Formula & Symmetry & System & Theory & Computed band gap E$_{g}$ [eV] & experimental value \\
\hline
NbRu3Si2 & P4/mmm & - & PBEsol+DMFT & 0.00 & - \\
KCu$_{3}$Se$_{2}$ & P$\bar{3}$m1, trigonal & cell parameters taken from RbCu$_{3}$Se$_{2}$ & GW (G0W0 from r2SCAN) & 1.84 & - \\
Mg$_{2}$La$_{2}$Pd & I4/mmm, tetragonal & cell parameters taken from Mg$_{2}$Sc$_{2}$Pd & DFT-HSE06 & 0.00 & - \\
LaYV$_{2}$O$_{8}$ & I$\bar{4}$m2, tetragonal & - & SOGGA11-X & 6.74 & - \\
Ba$_{2}$Y$_{2}$O$_{5}$ & C2/m, monoclinic & - & DFT-HSE06 & 4.38 & - \\
ordered WS$_{1.75}$Se$_{0.25}$ & Cm, monoclinic & - & HSE06+D3(BJ) & 1.27 & - \\
LaInF$_{6}$ & Fm$\bar{3}$m, cubic & +1% isotropic strain within the (001) plane & vdW-DF3-opt1 & 5.84 & - \\
Y$_{6}$Al$_{2}$O & Fm$\bar{3}$m, cubic & - & MS-B86bl & 0.00 & - \\
NaCa$_{2}$SbO & P4/mmm, tetragonal & cell parameters taken from NaCa$_{2}$AsO & B3PW91 & 1.58 & - \\
ScBiS$_{2}$ & C2/c, monoclinic & -0.8% [010] uniaxial strain & DFT-HSE06 & 0.00 & - \\
SrTa$_{2}$O$_{6}$ (strontium metatantalate) & P4/mmm, tetragonal & - & WC & 2.11 & SrTa2O6 (orthorhombic, Pnma): band gap 4.4 eV \\
CdZn$_{5}$S$_{4}$Te$_{2}$ & Cm, monoclinic & - & DFT-HSE06 & 1.75 & - \\